crystal, system, functional, remark, "E_B(Si 2p3/2) (adsorbate-free surface E_vac = 0, calibrated to one experimental line) [eV]", Si 2p3/2 BE shift from the substrate signal [eV]
"(OH + H)/Si(100)-(2×1) (one pair per dimer, all OH on one side of the row)", "Si atom (in SiH2; bonded to 2 H, and to O and Si of the surface) of reacted SiH2 (turned into H3OSi (with OH from the slab, on Si)), at a coverage of 0.85/nm²", HSE06 ΔSCF on r²SCAN+rVV10 geometries, "its lab check passed, but had no case like this; the surface is metastable, as it has a lower form; other products may be lower", 105.08, 1.40